Simulation summary

Q: What does TASK on r2SCAN geometries give for Zn-site-doped ZnTe (F-43m) with 2.8×10²⁰ Li atoms per cm³ (1.56% of that sublattice) (periodic dopant array, charge state q = 0, cell fixed to the undoped r2SCAN+rVV10 lattice, no SOC) (remark: not checked against measurements)?
A: The free holes per dopant is 1.

Q: What does HSE06 on r2SCAN geometries give for Sb-site-doped AlSb (F-43m) with 5.4×10²⁰ Si atoms per cm³ (3.12% of that sublattice) (periodic dopant array, charge state q = 0, cell fixed to the undoped r2SCAN+rVV10 lattice, no SOC) (remark: not checked against measurements)?
A: The free holes per dopant is 1 and the theoretical band gap Eg of the undoped host is 1.739 eV.

Task: estimate the r2SCAN result for BAs (F-43m) with a substitutional germanium concentration of 1.1×10²¹ cm⁻³ (3.12% of the arsenic sublattice) (periodic charge-neutral doping, pristine r2SCAN lattice constants, SOC not included) (remark: not checked against measurements).
Answer: free holes per dopant 1

Q: What does TASK on r2SCAN geometries give for AlSb (F-43m) with a substitutional germanium concentration of 1.1×10²¹ cm⁻³ (6.25% of the antimony sublattice) (periodic dopant array, charge state q = 0, cell fixed to the undoped r2SCAN+rVV10 lattice, no SOC) (remark: not checked against measurements)?
A: The free holes per dopant is 1.

Q: What does TASK on r2SCAN geometries give for Ga-site-doped GaSb (F-43m) with 5.5×10²⁰ Ca atoms per cm³ (3.12% of that sublattice) (q = 0 dopants in a periodic supercell, undoped-host r2SCAN+rVV10 lattice parameters, 3m site symmetry, scalar-relativistic) (remark: not checked against measurements; another form is close in energy, and other methods may prefer it)?
A: The free holes per dopant is 1.

Q: What does TASK on r2SCAN geometries give for Si (Fd-3m) with Zn on 1.56% of the Si sites (7.7×10²⁰ cm⁻³) (periodic array of neutral dopants, at the undoped r2SCAN lattice, no spin-orbit coupling) (remark: not checked against measurements; one dopant per cell can't show mixed charge states)?
A: The free holes per dopant is 2.

Task: estimate the TASK on r2SCAN geometries result for In-site-doped InAs (F-43m) with 5.6×10²⁰ Mn atoms per cm³ (3.12% of that sublattice) (periodic dopant array, charge state q = 0, cell fixed to the undoped r2SCAN+rVV10 lattice, no SOC) (remark: not checked against measurements; one dopant per cell can't show mixed charge states).
Answer: free holes per dopant 1

Q: What does r2SCAN give for Sb-site-doped GaSb (F-43m) with 2.7×10²⁰ Si atoms per cm³ (1.56% of that sublattice) (periodic dopant array, charge state q = 0, cell fixed to the undoped r2SCAN+rVV10 lattice, no SOC) (remark: not checked against measurements)?
A: The free holes per dopant is 1.

Task: estimate the r2SCAN result for cubic BN (F-43m) with Mg on 6.25% of the B sites (5.3×10²¹ cm⁻³) (periodic array of neutral dopants, at the undoped r2SCAN lattice, no spin-orbit coupling) (remark: not checked against measurements).
Answer: free holes per dopant 1

Q: What does HSE06 on r2SCAN geometries give for Al-site-doped AlP (F-43m) with 7.6×10²⁰ Be atoms per cm³ (3.12% of that sublattice) (periodic charge-neutral doping, pristine r2SCAN lattice constants, SOC not included) (remark: not checked against measurements)?
A: The free holes per dopant is 1 and the theoretical band gap Eg of the undoped host is 2.285 eV.

Task: estimate the LAK on r2SCAN geometries result for diamond (Fd-3m structure) in which boron substitutes for 3.12% of the carbon atoms (5.5×10²¹ impurities per cubic centimeter) (periodic charge-neutral doping, pristine r2SCAN lattice constants, SOC not included) (remark: not checked against measurements).
Answer: free holes per dopant 1

Q: What does LAK on r2SCAN geometries give for GaSb (F-43m) with Zn on 6.25% of the Ga sites (1.1×10²¹ cm⁻³) (periodic array of neutral dopants, at the undoped r2SCAN+rVV10 lattice, no spin-orbit coupling) (remark: not checked against measurements)?
A: The free holes per dopant is 1.